Computed values

pair of neutral Ar and Mo atoms in vacuum, lowest-energy electronic solution found, vs. two non-interacting atoms
functional: scalar-relativistic ωB97M-V
remark: not checked against measurements
interaction energy (2 Å apart): 2.900 eV
interaction energy (2.2 Å apart): 1.641 eV
interaction energy (2.4 Å apart): 0.860 eV
interaction energy (2.6 Å apart): 0.476 eV
interaction energy (2.8 Å apart): 0.280 eV
interaction energy (3 Å apart): 0.175 eV

AlRu (space group Pm-3m), sulfur trapped by the ruthenium vacancy
functional: PBEsol on rescaled r2SCAN geometries
remark: not checked against measurements
log10 of the vacancies per host atom needed to trap half of the S (100 °C): -47.5
log10 of the vacancies per host atom needed to trap half of the S (400 °C): -27.0
log10 of the vacancies per host atom needed to trap half of the S (800 °C): -17.4

CoSiTa (space group Pnma), after r2SCAN structural relaxation, unit cell with b < a < c
functional: PBEsol + Boltzmann transport with a constant mean free path
remark: not checked against measurements
transverse orbital magnetoresistance Δρ/ρ (averaged over three axes, with field times mean free path at 100 T nm): 2.6 %
transverse orbital magnetoresistance Δρ/ρ (averaged over three axes, with field times mean free path at 1000 T nm): 88 %
longitudinal orbital magnetoresistance Δρ/ρ (averaged over three axes, with field times mean free path at 100 T nm): 0.95 %
longitudinal orbital magnetoresistance Δρ/ρ (averaged over three axes, with field times mean free path at 1000 T nm): 20 %

amorphous In-Ga-Zn-O (In:Ga:Zn = 4:2:3), Ga atom (bonded to 4 O; 3.83 Å from the defect) at interstitial H (charge +1; as a hydroxyl; nearest metals Zn at 2.5 Å, Zn at 2.5 Å, In at 2.5 Å, Ga at 2.8 Å and Ga at 2.8 Å)
functional: DFT (r2SCAN)
remark: such values missed their lab check; a learned potential made the glass
quadrupole coupling C_Q of ⁷¹Ga: 19.2 MHz
field-gradient asymmetry η: 0.34